Simulation summary

With DFT-PBE, we obtain for In2Ga2AlAs5 (space group R3m) a calculated bandgap energy of 0.00 eV. Calculations on the (11$\bar{2}$0) facet of Cd$_{5}$S$_{4}$Se (space group R3m, rhombohedral) (film thickness 6.2 Å) with DFT-PBEsol yield a surface energy γ of 0.44 J/m². Calculations on trigonal CsTlI2 (space group P-3m1) with HSE06@PBE yield a calculated direct gap E$_{g}$,dir of 3.724 eV. Experiment gives As2S3 (phase not stated) a smallest direct gap of 2.8 eV (single crystal, absorption). With HSE06@PBE, we obtain for orpiment (arsenic(III) sulfide) (space group P2$_{1}$/c, monoclinic) a calculated direct gap E$_{g}$,dir of 2.946 eV.